We ran PBEsol (partly with r2SCAN force constants) + T-matrix and Boltzmann transport on an Al_C center in 4H-SiC (4H polytype, hexagonal (h) C site, charge +3, 2 unpaired electrons, Al relaxed off the site, like an interstitial beside a vacancy, no free-carrier scattering, averaged over directions) (remark: the same calculation in r2SCAN missed its lab check on dopants that give free carriers; the defect's scattering is probably a little low; leaves out scattering by the defect's spin or reorientation; rough, as it's largely extrapolated to long waves; from a small supercell, whose images affect the defect strongly) and found that its phonon thermal conductivity at 300 K and a defect density of 1 × 10²¹ cm⁻³ is 43.0 W m-1 K-1. We ran r2SCAN + T-matrix and Boltzmann transport on a Fe_Ga center in Ga1 In1 O4 Zn1 (R3m) (ordered model, neutral, 5 unpaired electrons, 1e20 defects/cm³) (remark: this method missed its lab check; leaves out scattering by the defect's spin or reorientation; the real, disordered material conducts heat much less well) and found that its c-axis lattice thermal conductivity κL at 300 K is 17.2 W m-1 K-1. We ran HSE06 (partly with r2SCAN force constants) + T-matrix and Boltzmann transport on a S_N center in β-Si₃N₄ (P6₃/m) (2c (on the threefold axis) N site, charge -1, no free-carrier scattering, 1e20 defects/cm³, averaged over directions) (remark: the same calculation in r2SCAN missed its lab check on dopants that give free carriers; the defect's scattering is probably a little low; this method makes the pure crystal's conductivity far too high) and found that its 300 K lattice thermal conductivity with phonon MFPs boundary-limited to 20 nm is 17.2 W m-1 K-1, its 300 K lattice thermal conductivity with phonon MFPs boundary-limited to 100 nm is 33.6 W m-1 K-1 and its 300 K lattice thermal conductivity with phonon MFPs boundary-limited to 1000 nm is 63.7 W m-1 K-1.